* rhombohedral RuPdF6 (No. 148), -1% biaxial strain in the (0001) plane: DFT-PBEsol (remark: doubtful: two programs disagree under PBEsol) density of states within about 0.2 eV of the Fermi level 0.743 states/eV per atom
* tetragonal Ga4CuIr (No. 123): BLYP density of states within about 0.2 eV of the Fermi level 0.502 states/eV per atom
* hexagonal InZnTi4O2 (No. 187), +1.2% biaxial strain in the (10-10) plane: DFT-PBEsol density of states within about 0.2 eV of the Fermi level 0.662 states/eV per atom, energy relative to the unstrained cell 3.059 meV/atom, mean in-plane stress, positive in tension 2.996 GPa
* tetragonal GaInIr2 (No. 123): MS2 density of states within about 0.2 eV of the Fermi level 0.313 states/eV per atom, mean Fermi velocity 7.832 10⁵ m/s
* VPbO2 (R-3m), -1% uniaxial strain along [11-20]: optB88-vdW density of states within about 0.2 eV of the Fermi level 0.902 states/eV per atom, mean Fermi velocity 2.238 10⁵ m/s, spin polarisation near the Fermi level 90.24 %, largest spin moment on one atom 1.672 μB
* TaRu5Si4 (P4/mmm), at 2 GPa: SCAN+rVV10 density of states within about 0.2 eV of the Fermi level 0.329 states/eV per atom
* trigonal In3Pd2Cu (No. 164): DFT-PBEsol density of states within about 0.2 eV of the Fermi level 0.253 states/eV per atom
* tetragonal AgTiMg4 (No. 123), on the lattice of Mg4ScAg: AM05+SOC density of states within about 0.2 eV of the Fermi level 0.705 states/eV per atom
* L21 VGaFe2, -2.25% biaxial strain in the (001) plane, other dimensions held: DFT-PBEsol density of states within about 0.2 eV of the Fermi level 0.143 states/eV per atom, energy relative to the unstrained cell 21.72 meV/atom, mean in-plane stress, positive in tension -14.51 GPa
* NbCu2 (I4/mmm): WC density of states within about 0.2 eV of the Fermi level 0.780 states/eV per atom
* rhombohedral GaCuNiSr (No. 160): SCAN density of states within about 0.2 eV of the Fermi level 0.500 states/eV per atom, mean Fermi velocity 5.804 10⁵ m/s
* rhombohedral Hf3S (No. 167): DFT-r2SCAN density of states within about 0.2 eV of the Fermi level 0.620 states/eV per atom
* tetragonal Al6AgSr (No. 123): r2SCAN-L density of states within about 0.2 eV of the Fermi level 0.294 states/eV per atom
* tetragonal InZn2Rh (No. 119): SCAN density of states within about 0.2 eV of the Fermi level 0.288 states/eV per atom, mean Fermi velocity 7.118 10⁵ m/s
* orthorhombic AlV5 (No. 65), at 10 GPa: DFT-PBEsol density of states within about 0.2 eV of the Fermi level 0.968 states/eV per atom
* Ba2RuZnO6 (Fm-3m), -2% uniaxial strain along [111]: PBEsol+SOC (remark: not the ground state) density of states within about 0.2 eV of the Fermi level 0.524 states/eV per atom, largest spin moment on one atom 1.173 μB, largest orbital moment on one atom, in size 0.054 μB